Formula; System; Method; Remark; Core-level Ga 2p binding-energy shift (relative to its element's mean in the defect-free film) [eV]
a-InGaZnO4 (low density, 4.75 g/cc); "Ga atom (neighbours O at 1.83, 1.92, 1.92 and 2.06 Å; H at 1.71 Å; nearest metal Zn at 2.89 Å; 1.71 Å from the defect) at interstitial H (charge -1; as H on metal; nearest metals Ga at 1.7 Å, In at 2.0 Å, In at 2.4 Å, In at 3.2 Å and Ga at 3.4 Å)"; LAK ΔSCF on r²SCAN geometries; "not checked against measurements; a learned potential made the glass; usually not the lowest form at this charge; without the cell's charged background, about 0.2 eV higher per unit of positive charge"; -0.27